{"compound": "CuRh₃", "space_group": "P4/mmm", "method": "PET-OMat-S (machine-learned potential)", "ΔHf [eV per atom]": 0.05}
{"compound": "SrIn2PbCl6", "space_group": "R3", "method": "GGA-PBEsol", "ΔHf [eV per atom]": -1.41}
{"compound": "AgCrSe₄", "space_group": "P2/m", "method": "DFT-LDA", "remark": "doubtful: it includes the strain energy of another functional's geometry", "ΔHf [eV per atom]": -0.12}
{"compound": "AcAs₃NPZn₂", "space_group": "Cm", "method": "GGA-PBEsol", "ΔHf [eV per atom]": -0.41}
{"compound": "Hf2Sn", "space_group": "Cmmm", "method": "r2SCAN+rVV10", "ΔHf [eV per atom]": -0.36}
{"compound": "Al₂AsIn₂N₃", "space_group": "Pmm2", "method": "HSE06 hybrid DFT", "ΔHf [eV per atom]": -0.39}
{"compound": "CsCdBi", "space_group": "P4/nmm", "method": "PET-MAD-S 1.6 (machine-learned potential)", "ΔHf [eV per atom]": -0.46}
{"compound": "In2Ga5N7", "space_group": "R3m", "method": "MACE-MPA-0+D3(BJ) (machine-learned potential)", "ΔHf [eV per atom]": -0.40}
{"compound": "Cu2AlGaO4", "space_group": "P-3m1", "system": "1 + 1 superlattice", "method": "revTPSS", "remark": "doubtful: it includes the strain energy of another functional's geometry", "ΔHf [eV per atom]": -1.67}
{"compound": "Cu₂NaSe₂Tl", "space_group": "P3̄m1", "method": "WC", "remark": "doubtful: it includes the strain energy of another functional's geometry", "ΔHf [eV per atom]": -0.37}
{"compound": "Al₅Ni", "space_group": "I4/mcm", "method": "TM", "ΔHf [eV per atom]": -0.21}
{"compound": "Al₆Ge₂Ru", "space_group": "P6̄2m", "method": "r2SCAN meta-GGA", "ΔHf [eV per atom]": -0.18}
{"compound": "Br₃Cl₃K₂Te", "space_group": "Cm", "method": "r2SCAN meta-GGA", "ΔHf [eV per atom]": -1.36}
{"compound": "Cu2InAlS2Se2", "space_group": "P1", "method": "GGA-PBEsol", "ΔHf [eV per atom]": -0.59}
{"compound": "Ag₇Pd", "space_group": "Fm3̄m", "method": "TPSS", "ΔHf [eV per atom]": -0.03}
{"compound": "Ca3SSe2", "space_group": "P-3m1", "method": "r2SCAN meta-GGA", "ΔHf [eV per atom]": -2.36}